Calculated properties

When the reaction MoCl4* → MoCl3* + Cl* on Mo(321) is calculated with harmonic transition-state theory on r²SCAN+rVV10//rev-vdW-DF2 (remark: the same calculation in rev-vdW-DF2 missed its lab check on barriers; it probably has a faster way to split; a reactant or product has no intact minimum; further bonds break past the saddle), the log10 of the rate constant of the forward reaction in s⁻¹ at 200 °C is 11.9, the log10 of the rate constant of the forward reaction in s⁻¹ at 300 °C is 12.0, the log10 of the rate constant of the forward reaction in s⁻¹ at 400 °C is 12.0 and the common logarithm of the reaction probability per molecule striking the surface from the gas at 300 °C is 0.0.

We ran harmonic transition-state theory on r²SCAN+rVV10//rev-vdW-DF2 on the decomposition of surface-bound SiHF2 to surface-bound SiHF and fluorine adatom on Ru(0001) (remark: the same calculation in rev-vdW-DF2 missed its lab check on barriers; further bonds break past the saddle) and found that its log10 of the rate constant of the forward reaction in s⁻¹ at 200 °C is 1.0, its log10 of the rate constant of the forward reaction in s⁻¹ at 300 °C is 3.1 and its log10 of the rate constant of the forward reaction in s⁻¹ at 400 °C is 4.6.

We ran harmonic transition-state theory on optB88-vdW//rev-vdW-DF2 on the dissociation of adsorbed CH3CH2CH2 into adsorbed CH3CHCH2 and H on Ni/Si-terminated NiSi(010) (b < a < c setting) (remark: the same calculation in rev-vdW-DF2 missed its lab check on barriers) and found that its log10 of the rate constant of the forward reaction in s⁻¹ at 200 °C is 1.7, its log10 of the rate constant of the forward reaction in s⁻¹ at 300 °C is 3.8, its log10 of the rate constant of the forward reaction in s⁻¹ at 400 °C is 5.2 and its lg(k_rev/s⁻¹) at 300 °C, site-normalised, unit coverages is -0.1.

When the splitting of adsorbed cyclo[C(CH2CH3)(SiI3)CHCHCHCH] into surface-bound ethylcyclopentadienyl and SiI3 on the nickel-terminated (100) face of δ-phase Ni2Si (lattice constants b < a < c) is calculated with harmonic transition-state theory on rev-vdW-DF2 (remark: this method missed its lab check on barriers; the path may rise further; only an estimate, as no saddle converged; further bonds break past the saddle), the log10 of the rate constant of the forward reaction in s⁻¹ at 200 °C is 9.5, the log10 of the rate constant of the forward reaction in s⁻¹ at 300 °C is 9.9, the log10 of the rate constant of the forward reaction in s⁻¹ at 400 °C is 10.3, the lg(k_rev/s⁻¹) at 300 °C, site-normalised, unit coverages is -12.3 and the common logarithm of the reaction probability per molecule striking the surface from the gas at 300 °C is 0.0.

When the formation of MoNCl3* and H* from Mo(NH)Cl3* on the Mo/N-terminated β-Mo2N(001) slab is calculated with harmonic transition-state theory on optB88-vdW//rev-vdW-DF2 (remark: the same calculation in rev-vdW-DF2 missed its lab check on barriers; the program warned about an electronic state), the log10 of the rate constant of the forward reaction in s⁻¹ at 200 °C is 3.0, the log10 of the rate constant of the forward reaction in s⁻¹ at 300 °C is 4.8 and the log10 of the rate constant of the forward reaction in s⁻¹ at 400 °C is 6.0.

When the reaction Ti(CH3)(Cp)* → Ti(Cp)* + CH3* on N/Ti-terminated TiN(100) is calculated with harmonic transition-state theory on optB88-vdW//rev-vdW-DF2 (remark: the same calculation in rev-vdW-DF2 missed its lab check on barriers; the saddle has no imaginary mode on a rigid slab), the log10 of the rate constant of the forward reaction in s⁻¹ at 200 °C is 0.5, the log10 of the rate constant of the forward reaction in s⁻¹ at 300 °C is 2.7, the log10 of the rate constant of the forward reaction in s⁻¹ at 400 °C is 4.3 and the lg(k_rev/s⁻¹) at 300 °C, site-normalised, unit coverages is 11.4.

When SiClF2* → SiClF* + F* on the Si-terminated (10-11) surface of hexagonal MoSi2 is calculated with harmonic transition-state theory on rev-vdW-DF2 (remark: this method missed its lab check on barriers), the log10 of the rate constant of the forward reaction in s⁻¹ at 200 °C is 11.8, the log10 of the rate constant of the forward reaction in s⁻¹ at 300 °C is 11.9, the log10 of the rate constant of the forward reaction in s⁻¹ at 400 °C is 12.0 and the lg(k_rev/s⁻¹) at 300 °C, site-normalised, unit coverages is 10.7.

When detachment of PF3 from surface-bound Rh(PF3), with both PF3 and Rh staying adsorbed, on Rh(111) is calculated with harmonic transition-state theory on optB88-vdW//rev-vdW-DF2 (remark: the same calculation in rev-vdW-DF2 missed its lab check on barriers), the log10 of the rate constant of the forward reaction in s⁻¹ at 200 °C is 10.8, the log10 of the rate constant of the forward reaction in s⁻¹ at 300 °C is 11.1, the log10 of the rate constant of the forward reaction in s⁻¹ at 400 °C is 11.2 and the lg(k_rev/s⁻¹) at 300 °C, site-normalised, unit coverages is 10.7.

When the reaction Hf(NH3)Cl4* → Hf(NH2)Cl4* + H* on Hf/N-terminated HfN(100) is calculated with harmonic transition-state theory on RPBE//rev-vdW-DF2 (remark: the program warned about an electronic state; a much lower path may exist), the log10 of the rate constant of the forward reaction in s⁻¹ at 200 °C is -4.7, the log10 of the rate constant of the forward reaction in s⁻¹ at 300 °C is -1.8, the log10 of the rate constant of the forward reaction in s⁻¹ at 400 °C is 0.3 and the lg(k_rev/s⁻¹) at 300 °C, site-normalised, unit coverages is -8.6.

When SiClN(CH3)2* → N(CH3)2* + SiCl* on Si-terminated tetragonal WSi2(112) is calculated with harmonic transition-state theory on r²SCAN+rVV10//rev-vdW-DF2 (remark: the same calculation in rev-vdW-DF2 missed its lab check on barriers), the log10 of the rate constant of the forward reaction in s⁻¹ at 200 °C is 12.0, the log10 of the rate constant of the forward reaction in s⁻¹ at 300 °C is 12.2, the log10 of the rate constant of the forward reaction in s⁻¹ at 400 °C is 12.3 and the lg(k_rev/s⁻¹) at 300 °C, site-normalised, unit coverages is 10.5.

We ran harmonic transition-state theory on r²SCAN+rVV10//rev-vdW-DF2 on the reaction SiBr3CH3* → SiBr2CH3* + Br* on Si-terminated C49-TiSi2(021) (axes a < c < b) (remark: the same calculation in rev-vdW-DF2 missed its lab check on barriers) and found that its log10 of the rate constant of the forward reaction in s⁻¹ at 200 °C is 6.3, its log10 of the rate constant of the forward reaction in s⁻¹ at 300 °C is 7.4, its log10 of the rate constant of the forward reaction in s⁻¹ at 400 °C is 8.2, its lg(k_rev/s⁻¹) at 300 °C, site-normalised, unit coverages is -4.6 and its common logarithm of the reaction probability per molecule striking the surface from the gas at 300 °C is -5.9.

We ran harmonic transition-state theory on rev-vdW-DF2 on the decomposition of surface-bound CF2C(O)O to surface-bound CFC(O)O and fluorine adatom on Cu(111) (remark: this method missed its lab check on barriers) and found that its log10 of the rate constant of the forward reaction in s⁻¹ at 200 °C is 6.2, its log10 of the rate constant of the forward reaction in s⁻¹ at 300 °C is 7.5, its log10 of the rate constant of the forward reaction in s⁻¹ at 400 °C is 8.4 and its lg(k_rev/s⁻¹) at 300 °C, site-normalised, unit coverages is 7.6.